{"compound": "CdHg2SeTe2", "space_group": "No. 36", "method": "PET-OMAD-S (machine-learned potential)", "K0 [GPa]": 44}
{"compound": "Cu3In", "space_group": "No. 221", "method": "r²SCAN+SOC", "density of electronic states g(E) within roughly 0.2 eV on either side of the Fermi level [states/eV per atom]": 0.280, "average Fermi velocity [10⁵ m/s]": 11.57}
{"compound": "ordered PtS1.5Te0.5", "space_group": "No. 156", "method": "optB88-vdW", "E_f [eV per atom]": -0.44}
{"compound": "Pb5SSe3Te", "space_group": "No. 107", "method": "HSE06", "calculated band gap Eg [eV]": 0.84}